InGaZnO$_{4}$:Ti (R3m, 11.1% substitution on the In site, [Ti] = 1.4×10²¹ cm⁻³), layered Ga/Zn ordering, periodically repeated neutral impurities, r2SCAN lattice of the pure host crystal, spin-orbit coupling not included | LAK on r2SCAN geometries (remark: not checked against measurements; its carriers are neither clearly free nor bound) | root-mean-square matrix element for electron scattering by dopants, multiplied by the cell volume, at wavevector transfer 0.73 Å⁻¹ and 1.51 eV from the band edge: 46 eV Å³
bulk SiGe (F-43m) in which 3.12% of the germanium sites are occupied by carbon (impurity density 7.3×10²⁰ cm⁻³), ordered alloy, neutral dopants in a periodic supercell, undoped r2SCAN lattice parameters, without SOC | LAK on r2SCAN geometries (remark: not checked against measurements) | root-mean-square matrix element for electron scattering by dopants, multiplied by the cell volume, at wavevector transfer 0.57 Å⁻¹ and 0.04 eV from the band edge: 41 eV Å³
tetragonal SnO$_{2}$ (P42/mnm) with 4.17% of the Sn atoms replaced by Mo (1.1×10²¹ cm⁻³), periodic dopants in charge state q = 0, undoped lattice parameters from r2SCAN, w/o SOC | LAK on r2SCAN geometries (remark: not checked against measurements) | root-mean-square matrix element for electron scattering by dopants, multiplied by the cell volume, at wavevector transfer 0.65 Å⁻¹ and 1.50 eV from the band edge: 55 eV Å³
heavily scandium-doped ZnO (P63mc, 6.25% of the zinc replaced, 2.6×10²¹ dopant atoms/cm³), periodic dopants in charge state q = 0, undoped lattice parameters from r2SCAN, w/o SOC | LAK on r2SCAN geometries (remark: not checked against measurements) | root-mean-square matrix element for electron scattering by dopants, multiplied by the cell volume, at wavevector transfer 0.60 Å⁻¹ and 1.05 eV from the band edge: 16 eV Å³
c-Ge (Fd-3m) at a substitutional P doping level of 3.4×10²⁰ cm⁻³ (atomic fraction 0.781%), neutral dopants arranged periodically, fixed undoped r2SCAN cell, without spin-orbit interaction, E$_{c}$ evaluated at L | r2SCAN meta-GGA (remark: not checked against measurements) | root-mean-square matrix element for electron scattering by dopants, multiplied by the cell volume, at wavevector transfer 0.96 Å⁻¹ and 0.02 eV from the band edge: 150 eV Å³
β-Ga2O3 (C2/m) with Nb on 4.17% of the Ga sites (1.6×10²¹ cm⁻³), periodic array of neutral dopants, site beside 6 O, at the undoped r2SCAN lattice, site symmetry m, no spin-orbit coupling | TASK on r2SCAN geometries (remark: not checked against measurements; dopant states pin the Fermi level, so the carrier count is an estimate) | root-mean-square matrix element for electron scattering by dopants, multiplied by the cell volume, at wavevector transfer 0.67 Å⁻¹ and 1.21 eV from the band edge: 62 eV Å³
heavily Sc-doped In$_{2}$O$_{3}$ (Ia-3) with 3.12% substitution on the In sublattice (9.5×10²⁰ cm⁻³), charge-neutral periodic doping, site bonded to 6 oxygen atoms, cell fixed to the undoped r2SCAN lattice, dopant site symmetry 2, no spin-orbit interaction | r2SCAN meta-GGA (remark: not checked against measurements; another form is close in energy, and other methods may prefer it) | root-mean-square matrix element for electron scattering by dopants, multiplied by the cell volume, at wavevector transfer 0.62 Å⁻¹ and 1.21 eV from the band edge: 51 eV Å³
heavily tin-doped GaN (P63mc, 6.25% of the gallium replaced, 2.7×10²¹ dopant atoms/cm³), periodic dopants in charge state q = 0, undoped lattice parameters from r2SCAN, w/o SOC | r2SCAN meta-GGA (remark: not checked against measurements) | root-mean-square matrix element for electron scattering by dopants, multiplied by the cell volume, at wavevector transfer 0.61 Å⁻¹ and 1.21 eV from the band edge: 100 eV Å³
heavily P-doped 4H-SiC (P6_3mc) with 2.08% substitution on the Si sublattice (1.0×10²¹ cm⁻³), periodic supercell, dopant charge state q = 0, k site next to 4 C, undoped r2SCAN cell parameters, site point group 3m, SOC not included | LAK on r2SCAN geometries (remark: not checked against measurements; another form is close in energy, and other methods may prefer it) | root-mean-square matrix element for electron scattering by dopants, multiplied by the cell volume, at wavevector transfer 1.18 Å⁻¹ and 0.00 eV from the band edge: 21 eV Å³
ZnO (P63mc) with Ge on 1.39% of the Zn sites (5.9×10²⁰ cm⁻³), periodic array of neutral dopants, at the undoped r2SCAN lattice, no spin-orbit coupling | TASK on r2SCAN geometries (remark: not checked against measurements) | root-mean-square matrix element for electron scattering by dopants, multiplied by the cell volume, at wavevector transfer 0.40 Å⁻¹ and 0.54 eV from the band edge: 210 eV Å³
InGaZnO4 (R3m) with Y on 25% of the Zn sites (3.1×10²¹ cm⁻³), crystal with Ga and Zn in separate layers, periodic array of neutral dopants, at the undoped r2SCAN lattice, no spin-orbit coupling | LAK on r2SCAN geometries (remark: not checked against measurements) | root-mean-square matrix element for electron scattering by dopants, multiplied by the cell volume, at wavevector transfer 1.12 Å⁻¹ and 2.69 eV from the band edge: 30 eV Å³
InGaZnO$_{4}$:Sr (R3m, 25% substitution on the Zn site, [Sr] = 3.1×10²¹ cm⁻³), layered Ga/Zn ordering, periodically repeated neutral impurities, r2SCAN lattice of the pure host crystal, spin-orbit coupling not included | HSE06 on r2SCAN geometries (remark: not checked against measurements) | root-mean-square matrix element for electron scattering by dopants, multiplied by the cell volume, at wavevector transfer 1.12 Å⁻¹ and 2.69 eV from the band edge: 39 eV Å³
C2/m β-Ga$_{2}$O$_{3}$ with 8.33% Hf-for-Ga substitution (3.2×10²¹ dopants per cm³), neutral dopant in a periodic supercell, site coordinated by 6 O, undoped r2SCAN lattice parameters, without SOC | HSE06 on r2SCAN geometries (remark: not checked against measurements) | root-mean-square matrix element for electron scattering by dopants, multiplied by the cell volume, at wavevector transfer 0.87 Å⁻¹ and 1.74 eV from the band edge: 19 eV Å³
ZnO (P63mc) with Zr on 2.08% of the Zn sites (8.8×10²⁰ cm⁻³), periodic array of neutral dopants, at the undoped r2SCAN lattice, no spin-orbit coupling | LAK on r2SCAN geometries (remark: not checked against measurements) | root-mean-square matrix element for electron scattering by dopants, multiplied by the cell volume, at wavevector transfer 0.60 Å⁻¹ and 1.05 eV from the band edge: 19 eV Å³
β-Ga2O3 (C2/m) with Ce on 2.5% of the Ga sites (9.5×10²⁰ cm⁻³), periodic array of neutral dopants, site beside 6 O, at the undoped r2SCAN lattice, no spin-orbit coupling | LAK on r2SCAN geometries (remark: not checked against measurements; dopant states pin the Fermi level, so the carrier count is an estimate) | root-mean-square matrix element for electron scattering by dopants, multiplied by the cell volume, at wavevector transfer 0.67 Å⁻¹ and 1.19 eV from the band edge: 29 eV Å³
4H-SiC (space group P6₃mc) with 1.56% of the C atoms replaced by As (7.6×10²⁰ cm⁻³), periodic supercell, dopant charge state q = 0, h site next to 4 Si, undoped r2SCAN cell parameters, site point group 3m, SOC not included | LAK on r2SCAN geometries (remark: not checked against measurements; another form is close in energy, and other methods may prefer it) | root-mean-square matrix element for electron scattering by dopants, multiplied by the cell volume, at wavevector transfer 1.18 Å⁻¹ and 0.00 eV from the band edge: 140 eV Å³
InGaZnO4 (R3m) with La on 25% of the Zn sites (3.1×10²¹ cm⁻³), crystal with Ga and Zn in separate layers, periodic array of neutral dopants, at the undoped r2SCAN lattice, no spin-orbit coupling | LAK on r2SCAN geometries (remark: not checked against measurements) | root-mean-square matrix element for electron scattering by dopants, multiplied by the cell volume, at wavevector transfer 1.12 Å⁻¹ and 2.69 eV from the band edge: 49 eV Å³
heavily silicon-doped ZnO (P63mc, 2.78% of the zinc replaced, 1.2×10²¹ dopant atoms/cm³), periodic dopants in charge state q = 0, undoped lattice parameters from r2SCAN, w/o SOC | r2SCAN meta-GGA (remark: not checked against measurements) | root-mean-square matrix element for electron scattering by dopants, multiplied by the cell volume, at wavevector transfer 0.60 Å⁻¹ and 1.05 eV from the band edge: 28 eV Å³
heavily Ge-doped 4H-SiC (P6_3mc) with 6.25% substitution on the C sublattice (3.0×10²¹ cm⁻³), periodic supercell, dopant charge state q = 0, h site next to 4 Si, undoped r2SCAN cell parameters, site point group 3m, SOC not included | HSE06 on r2SCAN geometries (remark: not checked against measurements; another form is close in energy, and other methods may prefer it) | root-mean-square matrix element for electron scattering by dopants, multiplied by the cell volume, at wavevector transfer 1.18 Å⁻¹ and 0.00 eV from the band edge: 37 eV Å³
P42/mnm phase of SnO$_{2}$ in which zirconium substitutes for 2.08% of the tin atoms (5.7×10²⁰ dopants per cm³), periodic dopants in charge state q = 0, undoped lattice parameters from r2SCAN, w/o SOC | r2SCAN meta-GGA (remark: not checked against measurements) | root-mean-square matrix element for electron scattering by dopants, multiplied by the cell volume, at wavevector transfer 0.57 Å⁻¹ and 1.07 eV from the band edge: 60 eV Å³
heavily Al-doped In$_{2}$O$_{3}$ (Ia-3) with 3.12% substitution on the In sublattice (9.5×10²⁰ cm⁻³), charge-neutral periodic doping, site bonded to 6 oxygen atoms, cell fixed to the undoped r2SCAN lattice, dopant site symmetry -3, no spin-orbit interaction | TASK on r2SCAN geometries (remark: not checked against measurements; another form is close in energy, and other methods may prefer it) | root-mean-square matrix element for electron scattering by dopants, multiplied by the cell volume, at wavevector transfer 0.62 Å⁻¹ and 1.21 eV from the band edge: 29 eV Å³
β-Ga2O3 (C2/m) with Se on 2.78% of the O sites (1.6×10²¹ cm⁻³), periodic array of neutral dopants, site beside 3 Ga (1 of them tetrahedral), at the undoped r2SCAN lattice, no spin-orbit coupling | TASK on r2SCAN geometries (remark: not checked against measurements) | root-mean-square matrix element for electron scattering by dopants, multiplied by the cell volume, at wavevector transfer 0.67 Å⁻¹ and 1.21 eV from the band edge: 28 eV Å³
ZnO:Si (P6_3mc, N_Si = 8.8×10²⁰ cm⁻³, substitutional on 2.08% of the Zn sublattice), periodic dopants in charge state q = 0, undoped lattice parameters from r2SCAN, w/o SOC | TASK on r2SCAN geometries (remark: not checked against measurements) | root-mean-square matrix element for electron scattering by dopants, multiplied by the cell volume, at wavevector transfer 0.60 Å⁻¹ and 1.05 eV from the band edge: 31 eV Å³
InGaZnO4 (R3m) with Si on 6.25% of the In sites (7.7×10²⁰ cm⁻³), crystal with Ga and Zn in separate layers, periodic array of neutral dopants, at the undoped r2SCAN lattice, no spin-orbit coupling | TASK on r2SCAN geometries (remark: not checked against measurements) | root-mean-square matrix element for electron scattering by dopants, multiplied by the cell volume, at wavevector transfer 0.60 Å⁻¹ and 1.09 eV from the band edge: 24 eV Å³
heavily tin-doped 3C-SiC (F-43m) with 0.926% carbon-site substitution (4.5×10²⁰ cm⁻³), periodic dopants in charge state q = 0, undoped lattice parameters from r2SCAN, w/o SOC | r2SCAN meta-GGA (remark: not checked against measurements) | root-mean-square matrix element for electron scattering by dopants, multiplied by the cell volume, at wavevector transfer 1.44 Å⁻¹ and 0.00 eV from the band edge: 91 eV Å³
Fd-3m Si with [Sn_Si] = 1.5×10²¹ cm⁻³ (3.12% of lattice sites), periodic dopants in charge state q = 0, undoped lattice parameters from r2SCAN, w/o SOC | LAK on r2SCAN geometries (remark: not checked against measurements) | root-mean-square matrix element for electron scattering by dopants, multiplied by the cell volume, at wavevector transfer 1.15 Å⁻¹ and 0.13 eV from the band edge: 14 eV Å³
InGaZnO$_{4}$:Ti (R3m, 11.1% substitution on the Ga site, [Ti] = 1.4×10²¹ cm⁻³), layered Ga/Zn ordering, periodically repeated neutral impurities, r2SCAN lattice of the pure host crystal, spin-orbit coupling not included | HSE06 on r2SCAN geometries (remark: not checked against measurements) | root-mean-square matrix element for electron scattering by dopants, multiplied by the cell volume, at wavevector transfer 0.73 Å⁻¹ and 1.51 eV from the band edge: 95 eV Å³
bulk SiGe (F-43m) in which 3.12% of the silicon sites are occupied by tin (impurity density 7.3×10²⁰ cm⁻³), ordered alloy, neutral dopants in a periodic supercell, undoped r2SCAN lattice parameters, without SOC | TASK on r2SCAN geometries (remark: not checked against measurements) | root-mean-square matrix element for electron scattering by dopants, multiplied by the cell volume, at wavevector transfer 0.57 Å⁻¹ and 0.04 eV from the band edge: 31 eV Å³
Sc-doped β-Ga$_{2}$O$_{3}$ (C2/m, 1.67% of Ga sites substituted, 6.3×10²⁰ cm⁻³), neutral dopant in a periodic supercell, site coordinated by 6 O, undoped r2SCAN lattice parameters, without SOC | LAK on r2SCAN geometries (remark: not checked against measurements) | root-mean-square matrix element for electron scattering by dopants, multiplied by the cell volume, at wavevector transfer 0.56 Å⁻¹ and 0.92 eV from the band edge: 36 eV Å³
crystalline InP (F-43m) containing 6.25 Te_P impurities per hundred P sites (1.2×10²¹ cm⁻³), non-SOC calculation, ordered array of charge-neutral dopants, undoped r2SCAN+rVV10 cell parameters | r2SCAN meta-GGA (remark: not checked against measurements) | root-mean-square matrix element for electron scattering by dopants, multiplied by the cell volume, at wavevector transfer 1.07 Å⁻¹ and 0.81 eV from the band edge: 16 eV Å³
3C-SiC (space group F-43m) doped with 1.8×10²¹ cm⁻³ Te occupying 3.7% of the C sites, periodic dopants in charge state q = 0, undoped lattice parameters from r2SCAN, w/o SOC | LAK on r2SCAN geometries (remark: not checked against measurements; its carriers just fill a band of the ordered array, and might be free in a random alloy) | root-mean-square matrix element for electron scattering by dopants, multiplied by the cell volume, at wavevector transfer 0.96 Å⁻¹ and 0.89 eV from the band edge: 170 eV Å³
heavily N-doped 4H-SiC (P6_3mc) with 2.08% substitution on the Si sublattice (1.0×10²¹ cm⁻³), periodic supercell, dopant charge state q = 0, h site next to 4 C, undoped r2SCAN cell parameters, site point group 3m, SOC not included | LAK on r2SCAN geometries (remark: not checked against measurements; another form is close in energy, and other methods may prefer it) | root-mean-square matrix element for electron scattering by dopants, multiplied by the cell volume, at wavevector transfer 1.18 Å⁻¹ and 0.00 eV from the band edge: 38 eV Å³